clean C54-TiSi2(001), surface Si atom (bonded to Si and 2 Ti, and to O and C of the adsorbate; 0.2 Å below the adsorbate-free surface's top heavy atom) beside reacted Mo(CO)6 (split into C6MoO5 (on Si and Ti) and O (on Si and Ti)), at a coverage of 0.64/nm² | r2SCAN+rVV10 (remark: the thin slab distorts; the surface is metastable, as it has a lower form; other products may be lower) | silicon–silicon bond length: 2.43 Å | length of the shortest silicon–titanium bond: 2.46 Å | largest bond length d(Si–Ti): 2.69 Å | substrate–adsorbate bond distance d(Si–O): 1.76 Å | substrate–adsorbate bond distance d(Si–C): 1.82 Å
bare Si0.5Ge0.5(100), with buckled dimers (p(2×2)), surface Si atom (bonded to Si and Ge, and to F and N of the adsorbate; 0.4 Å below the adsorbate-free surface's top heavy atom) beside reacted NF3 (split into FN (on Ge and Si), F (on Si) and F (on Ge)), coverage 0.82 per nm² | r2SCAN+rVV10 (remark: one random arrangement of the alloy; other products may be lower) | silicon–silicon bond length: 2.35 Å | Si–Ge bond length: 2.39 Å | substrate–adsorbate bond distance d(Si–F): 1.60 Å | substrate–adsorbate bond distance d(Si–N): 1.76 Å